Computed values

compound & space group & system & theory & ΔE$_{f}$ [eV atom⁻¹] \\
\hline
yttrium bismuth selenide (Y$_{5}$Bi$_{4}$Se) & R-3m & - & r2SCAN+rVV10 & -1.31 \\
intermetallic Mg$_{4}$CuIn$_{3}$ & P4/mmm & - & r²SCAN & -0.11 \\
intermetallic Sr$_{2}$SnBi$_{2}$ & Cmc2$_{1}$ & - & LDA & -0.69 \\
intermetallic Th$_{2}$In & I4/mcm & - & r²SCAN & -0.28 \\
calcium yttrium ruthenium oxide (Ca$_{2}$YRuO$_{6}$) & Pc & - & r²SCAN & -2.73 \\
calcium silver oxide (Ca$_{2}$AgO$_{3}$) & C2/m & - & r²SCAN & -2.19 \\
TmZr2Sn & Cmcm & - & r²SCAN & -0.52 \\
IO$_{3}$ & P-1 & - & r2SCAN+D4 & -0.13 \\
lead selenide (Pb$_{2}$Se$_{3}$) & P-3m1 & - & optB86b-vdW & -0.28 \\
intermetallic Sc$_{5}$Ni$_{2}$ & C2/c & - & r²SCAN & -0.28 \\
In₂AlBi₃ & #119 & - & r2SCAN+rVV10 & -0.01 \\
intermetallic Sc$_{3}$Pd$_{5}$ & Cmcm & - & r²SCAN & -0.92 \\
Si2(CN2)N2 & C2 & no spin & r²SCAN & -0.78 \\
intermetallic Zr$_{3}$FeCo$_{8}$ & R3m & - & r²SCAN & -0.18 \\
BaW2O6 & C2/m & - & r2SCAN+U & -2.47 \\
Y4Mg3Sn & Im-3m & - & r²SCAN & -0.32 \\